| crystal | symmetry | method | result |
|---|---|---|---|
| Rh9LaCa2 | R-3m | DFT (r2SCAN) | Ca 3d PDOS at E_F (states/eV/Ca atom) 0.15; La 5d PDOS at E_F (states/eV/La atom) 0.31; La 4f PDOS at E_F (states/eV/La atom) 0.049; Rh 4d PDOS at E_F (states/eV/Rh atom) 1.08 |
| ZnCuPtTi | F-43m | DFT (r2SCAN) | Ti 3d PDOS at E_F (states/eV/Ti atom) 1.75; Pt 5d PDOS at E_F (states/eV/Pt atom) 0.23; Cu 3d PDOS at E_F (states/eV/Cu atom) 0.25; Zn 3d PDOS at E_F (states/eV/Zn atom) 0.011 |
| Ga2RuNiSr | I-4m2 | DFT (r2SCAN) | Sr 4d PDOS at E_F (states/eV/Sr atom) 0.24; Ni 3d PDOS at E_F (states/eV/Ni atom) 0.17; Ru 4d PDOS at E_F (states/eV/Ru atom) 0.31; Ga 4s PDOS at E_F (states/eV/Ga atom) 0.017; Ga 4p PDOS at E_F (states/eV/Ga atom) 0.31 |
| In4Y4La3 | Immm | DFT (r2SCAN) | La 5d PDOS at E_F (states/eV/La atom) 0.69; La 4f PDOS at E_F (states/eV/La atom) 0.075; Y 4d PDOS at E_F (states/eV/Y atom) 0.83; In 5s PDOS at E_F (states/eV/In atom) 0.018; In 5p PDOS at E_F (states/eV/In atom) 0.23 |
| FeSb2O6 | P42/mnm | r2SCAN+U | Fe 3d PDOS at E_F (states/eV/Fe atom) 0.16; Sb 5s PDOS at E_F (states/eV/Sb atom) 0.002; Sb 5p PDOS at E_F (states/eV/Sb atom) 0.00; O 2p PDOS at E_F (states/eV/O atom) 0.002 |
| Cu5Te2S2 | C2/m | DFT (r2SCAN) | Cu 3d PDOS at E_F (states/eV/Cu atom) 0.29; Te 5s PDOS at E_F (states/eV/Te atom) 0.006; Te 5p PDOS at E_F (states/eV/Te atom) 0.46; S 3p PDOS at E_F (states/eV/S atom) 0.54 |
| Bi3Y6SbTe2 | C2/m | r2SCAN+rVV10 | Te 5p PDOS at E_F (states/eV/Te atom) 0.061 |
| Zn4MoV | F-43m | DFT (r2SCAN) | V 3d PDOS at E_F (states/eV/V atom) 0.62; Mo 4d PDOS at E_F (states/eV/Mo atom) 0.65; Zn 3d PDOS at E_F (states/eV/Zn atom) 0.014 |
| Al13Ba7 | P-3m1 | DFT (r2SCAN) | Ba 5d PDOS at E_F (states/eV/Ba atom) 0.39; Al 3p PDOS at E_F (states/eV/Al atom) 0.27 |
| GdLiSi2 | Pnma | DFT (r2SCAN) | Gd 5d PDOS at E_F (states/eV/Gd atom) 0.59; Gd 4f PDOS at E_F (states/eV/Gd atom) 0.034; Si 3p PDOS at E_F (states/eV/Si atom) 0.20 |
| Nb3WMo2 | Imma | DFT (r2SCAN) | Nb 4d PDOS at E_F (states/eV/Nb atom) 0.37; W 5d PDOS at E_F (states/eV/W atom) 0.52; Mo 4d PDOS at E_F (states/eV/Mo atom) 0.51 |
| Al3ZnAc | I4mm | DFT (r2SCAN) | Ac 6d PDOS at E_F (states/eV/Ac atom) 0.32; Ac 5f PDOS at E_F (states/eV/Ac atom) 0.10; Zn 3d PDOS at E_F (states/eV/Zn atom) 0.008; Al 3p PDOS at E_F (states/eV/Al atom) 0.17 |
| YCuZn3 | Cmcm | DFT (r2SCAN) | Y 4d PDOS at E_F (states/eV/Y atom) 1.12; Cu 3d PDOS at E_F (states/eV/Cu atom) 0.099; Zn 3d PDOS at E_F (states/eV/Zn atom) 0.010 |
| Y3Pt4Ge13 | R3c | DFT (r2SCAN) | Y 4d PDOS at E_F (states/eV/Y atom) 0.36; Pt 5d PDOS at E_F (states/eV/Pt atom) 0.20; Ge 4s PDOS at E_F (states/eV/Ge atom) 0.058; Ge 4p PDOS at E_F (states/eV/Ge atom) 0.19 |
| Fe3B | Cmcm | DFT (r2SCAN) | Fe 3d PDOS at E_F (states/eV/Fe atom) 0.38; B 2p PDOS at E_F (states/eV/B atom) 0.17 |
| Mn2Te3 | P63/mcm | DFT (r2SCAN) | Mn 3d PDOS at E_F (states/eV/Mn atom) 0.11; Te 5s PDOS at E_F (states/eV/Te atom) 0.004; Te 5p PDOS at E_F (states/eV/Te atom) 0.41 |